First-principles data

When SnPbSSe [Cm, no. 8] is calculated with r2SCAN (remark: doubtful: the cells may differ in a second way, such as a distortion that only some of them made, so their differences needn't come from the stated change), the calculated band gap Eg is 0.28 eV.
When Hf3ZrCN3 [Pm-3m, no. 221] is calculated with AM05, the ΔHf is -1.83 eV per atom.
When PdIn2 [I4/mcm, no. 140] (+0.8% biaxial strain in the (100) plane) is calculated with HSE06, the average volume per atom is 20.7 Å³/atom.
We ran GFN1-xTB (tight binding) on In4NP3 [R3m, no. 160] (+3% biaxial strain in the (0001) plane) and found that its average volume per atom is 25.3 Å³/atom.
We ran r2SCAN on cubic mercury telluride [F-43m, no. 216] and found that its average κL at 300 K is 1.274 W/m-K and its mean phonon thermal conductivity κph at 300 K, excluding phonon-isotope scattering is 1.277 W/m-K. Experiment gives it a thermal conductivity of 2 W/(m K) (298 K, undoped).
We ran HSE06 on Fe2AlSi [P4/mmm, no. 123] and found that its bulk modulus B is 239 GPa.
We ran HSE06 on Al2AsSb [P3m1, no. 156] (-1% biaxial strain in the (0001) plane) and found that its calculated band gap Eg is 1.04 eV.
We ran r2SCAN on Ga2AlAsSb2 [P3m1] (+2.25% uniaxial strain along [0001], other dimensions held) (remark: without LO-TO splitting) and found that its highest Γ-point phonon frequency is 320 cm-1.